First-principles data

AgAuAs2O4 (Pm) by OFR2 (remark: doubtful: it includes the strain energy of another functional's geometry) -> E_form -0.64 eV/atom
MgSc2Co (P4/mmm) by PBEsol -> mean density of states in a window of roughly ±0.4 eV centred on EF 0.758 states/eV per atom, spin polarization around the Fermi energy 0.50 %, largest on-site spin moment 0.654 Bohr magnetons
K₂O₄OsRb (I-4m2) by r2SCAN -> total magnetic moment per atom 0.12 μB/atom
AsCaZn (C2/m), (010) surface plane, 4.2-Å-thick slab by HSE06 -> specific surface energy 0.65 J m-2
AuCsSSe₂ (C2/c), (001) surface plane, 10.6-Å-thick slab by r2SCAN -> ionization potential 5.16 eV
Hf₃IrMn₂ (P4/mmm), substitutional Ni impurity at the Mn site, on 1 of 8 sublattice sites by r2SCAN -> cell length a 3.177 Å, cell length c 9.579 Å, average distance from the dopant site to its 8 nearest neighbors 2.752 Å, change in cell volume per atom -0.321 %
Br₆CdMn₂, substitutional Se impurity at the Br site in a sheet, on 1 of 24 sublattice sites by MACE-MPA-0 (machine-learned potential) -> ΔE_sub 0.98 eV
Ga₃Sc₄Si (Pmm2) by TASK -> mean density of states in a window of roughly ±0.4 eV centred on EF 0.597 states/eV per atom
Cu₂OTi₃ (P4₁32) by vdW-DF3-opt1 -> mean density of states in a window of roughly ±0.4 eV centred on EF 0.954 states/eV per atom
Ag5F4Br (I4/m), (100) surface, 7.8 Å film by BEEF-vdW (remark: doubtful: the cells may differ in a second way, such as a distortion that only some of them made, so their differences needn't come from the stated change) -> electron affinity 4.94 eV
Ag₂BeI₄ (I-42m), (101) surface plane, 11.2-Å-thick slab by HISS -> ionization potential 7.10 eV
La₂O₆RuSr (R-3), neutral vacancy on the O sublattice, 30-atom host supercell by PBEsol -> net spin magnetisation per cell 6 Bohr magnetons, largest on-site spin moment 1.254 Bohr magnetons